Computed values

gaseous RuCl(OH) (name: chloro(hydroxo)ruthenium) was studied in binary-encounter-Bethe (BEB) theory on Hartree-Fock orbitals with an ωB97M-V threshold (remark: not checked against measurements; Hartree-Fock's electronic state may differ from DFT's), where its total ionisation cross section σ_ion for 10 eV electrons equals 0.00471 Å², its total ionisation cross section σ_ion for 12 eV electrons equals 0.171 Å², its total ionisation cross section σ_ion for 15 eV electrons equals 1.25 Å², its total ionisation cross section σ_ion for 20 eV electrons equals 3.36 Å², its total ionisation cross section σ_ion for 30 eV electrons equals 6.30 Å² and its total ionisation cross section σ_ion for 50 eV electrons equals 8.78 Å². Within r2SCAN + Boltzmann transport with a constant mean free path, LaRh3Si2 in Imma (r2SCAN structure, axes c < a < b) (remark: this method missed its lab check; so anisotropic that a polycrystal's value can lie far from the mean) is found to have an ordinary RH (B ∥ a, B → 0, 295 K) of 7.70 ×10⁻¹⁰ m³/C, a low-field ordinary Hall constant at 295 K for a field applied along the b direction (positive if hole-like) of 28.1 ×10⁻¹⁰ m³/C, a low-field ordinary RH (295 K, H ∥ c) of 27.0 ×10⁻¹⁰ m³/C and an ordinary Hall effect (OHE) coefficient averaged over orientations at 295 K (weak field, negative for electrons) of 20.9 ×10⁻¹⁰ m³/C. Within RPBE//rev-vdW-DF2, CH2NH(ads) → CH2(ads) + NH(ads) on RhSi(011) with Si termination, MnP structure type, axes b < a < c is found to have an Ea from the adsorbed reactant of 1.57 eV and a transition-state energy referenced to the vapor-phase reactant of 0.77 eV. Within ωB97M-V//ωB97X-D3(BJ), gaseous Si(CF3) (name: (trifluoromethyl)silicon) is found to have a change in cation energy upon geometry optimization from the neutral structure (cation rearranges) of -1.86 eV and an energy change of the anion on relaxation from the neutral geometry of -0.16 eV. the transformation of surface-bound MoO(NH)(OH) into surface-bound MoO(H2O)N on the Mo/N-terminated (001) facet of β-phase Mo2N was studied in RPBE//rev-vdW-DF2 (remark: this method puts whole depositions too far uphill), where its reaction energy with each species adsorbed separately equals 0.97 eV. Within scalar-relativistic PBE0, the neon–antimony neutral-atom pair in isolation (lowest electronic state found, relative to the separate atoms) (remark: not checked against measurements) is found to have a V(r = 0.5 Å) of 999.5 eV, a V(r = 0.6 Å) of 568.4 eV, a V(r = 0.7 Å) of 346.5 eV, a V(r = 0.8 Å) of 222.3 eV, a V(r = 0.9 Å) of 143.0 eV and a V(r = 1 Å) of 89.67 eV. Within ωB97M-V//ωB97X-D3(BJ), the reactant complex of the gas-phase abstraction Cu(iPr-amd) + H → Cu(CH3CH(CH2)NC(CH3)NCH(CH3)CH3) + H2 (doublet; iPr-amd: N,N'-diisopropylacetamidinate) (remark: not checked against measurements) is found to have a ΔH(298 K) relative to separated reactants of -183.1 kJ/mol. the aqueous reaction CH3C(O)OOH + SiHF(GeH3)2 → CH3COOH + SiHF(GeH3)(OGeH3) (undissociated molecules at 1 mol/L in pure water, no explicit solvent) was studied in LC-ωPBE-D3(BJ)/SMD//B3LYP-D4 (remark: checked against only a few measurements), where its Gibbs free energy change for the reaction at 25 °C equals -454.9 kJ/mol. the transition state in the aqueous cleavage of the Zr-O bond of Zr(OH)3-OZr(OH)3 (a cluster model of ZrO2) by NH2OH (by its O) (3 further explicit waters, etchant at 1 mol/L, direct path with no adduct; at this point: Zr-O forms and Zr-O breaks) was studied in B3LYP-D4/C-PCM, where its Zr–O distance to the leaving group equals 3.311 Å and its imag. freq. (abs. value) equals 82 cm^-1. A Zn-site vacancy (V_Zn) in wurtzite ZnO (net spin 3 μB at charge +1 and 2 μB at charge 0) was studied in HISS (remark: such values missed their lab check), where its 0 K emission peak width (FWHM) for capture of a CBM electron by the +1 charge state equals 0.47 eV. Cr at an interstitial site (Cr_i) in rhombohedral Sb2Te3 in R-3m was studied in DD-RSH-CAM (remark: a lower state may be missing; a further charge may be stable; this method missed its lab check), where its lowest thermodynamically stable charge state equals 0.00 e. Within r2SCAN+rVV10, the reaction Ga* + F* + SiBr4(g) → GaBr* + SiFBr3(g) at a top Ga atom (originally bonded to 3 F and 2 O) on fluorinated beta-Ga2O3(010), 11.6 F/nm² (1.37 nm² cell) (remark: not checked against measurements; the surface is metastable, as it has a lower form) is found to have a reaction energy of ligand uptake of -1.14 eV.